Computed values

r2SCAN+rVV10 gives the reaction Ru(tmm)(CO)3 → C7H5O3Ru* + H* (by C-H scission; Ru(tmm)(CO)3 = tricarbonyl(trimethylenemethane)ruthenium) at a full inhibitor layer of butanethiol (bound by BuSH → C4H9S* + ½ H2; 6.1 per nm²), less one molecule per cell, on clean (110) facet of W (1.48 nm² cell) (remark: the reference layer relaxed to a lower form) a Bader charge on the reacting C atom in the transition state of -0.62 e and a Bader charge on the reacting H atom in the transition state of -0.09 e.
transition-state theory on optB88-vdW//r2SCAN+rVV10 predicts that tetrakis(ethylmethylamido)hafnium adsorbed on TiN(111):F (one F in each N site of the next layer to grow) (0.93 nm² cell, gas at 10 Pa) (remark: not checked against measurements; crowded by its periodic images) has a log10 θ_eq of the intact molecule at 250 °C, neglecting reactions of -3.9.
r2SCAN+rVV10 gives the reaction OctSH → C8H17S* + H* (by S-H scission; OctSH = 1-octanethiol) on amorphous HfO2 with 6.7 OH per nm² (2.39 nm² cell) (remark: this method missed its lab check on barriers; one patch of a glass that a learned potential made) an activation energy from the adsorbed state of 0.39 eV and a transition-state energy relative to the separated reactants of -1.14 eV.
rev-vdW-DF2//r2SCAN+rVV10 gives (1-ethyl-1,4-cyclohexadiene)(ethylbenzene)ruthenium adsorbed on a full inhibitor layer of aniline (bound by aniline → C6H6N* + ½ H2; 5.4 per nm²) on clean (111) facet of Cu (1.48 nm² cell) (remark: not checked against measurements) an adsorption energy for molecular (undissociated) adsorption, negative if favorable of -0.63 eV.
transition-state theory on rev-vdW-DF2//r2SCAN+rVV10 predicts that tetrakis(dimethylamido)hafnium adsorbed on a full inhibitor layer of 1,2-ethanedithiol (bound by ethanedithiol → C2H5S2* + ½ H2; 3.2 per nm²), less one molecule per cell, on clean (0001) facet of Ru (1.57 nm² cell) (remark: not checked against measurements; with estimated vibrations) has a molecular desorption activation energy from the local Arrhenius slope at 250 °C of 0.84 eV, a common logarithm of k_des in s⁻¹ for the molecularly adsorbed species leaving intact at 150 °C of 9.0, a common logarithm of k_des in s⁻¹ for the molecularly adsorbed species leaving intact at 250 °C of 11.0 and a common logarithm of k_des in s⁻¹ for the molecularly adsorbed species leaving intact at 350 °C of 12.3.
transition-state theory on HSE06-D3(BJ)//r2SCAN+rVV10 predicts that the reaction O-H* + Ru(EtCp)2 → O-Ru(EtCp)* + EtCpH (Ru(EtCp)2 = bis(ethylcyclopentadienyl)ruthenium) at a full inhibitor layer of butanoic acid (bound by nPrCOOH + OH* → C4H7O2* + H2O; 3.4 per nm²), less one molecule per cell, on a-SiO2 (4.1 OH/nm²) (1.45 nm² cell, gas at 10 Pa) (remark: not checked against measurements; one patch of a glass that a learned potential made; the separated products may be too high; the slab has a lower form; with estimated vibrations) has a common logarithm of k_des in s⁻¹ for the volatile product at 250 °C of 12.9.
transition-state theory on r2SCAN+rVV10 gives the reaction C2H3O2* + H2O → AcOH + OH* at a full inhibitor layer of acetic acid (bound by AcOH + OH* → C2H3O2* + H2O; 4.1 per nm²) on Mo native oxide, modeled as a-MoO3 with 4.1 OH/nm² (1.46 nm² cell, gas at 10 Pa) (remark: this method missed its lab check on layers' densities and losses; an upper limit; from a constrained structure, not a true saddle; one patch of a glass that a learned potential made; with estimated vibrations) an Arrhenius activation energy of the reaction from the adsorbed state at 250 °C of 0.58 eV, a lg(A/s⁻¹) for the forward reaction of the adsorbed reactant, T = 250 °C of 13.8, a log10 of the surface reaction rate constant relative to the adsorbed state, k in s⁻¹, T = 250 °C of 8.2 and a lg of the reactive collision probability at the surface at 250 °C of -3.5.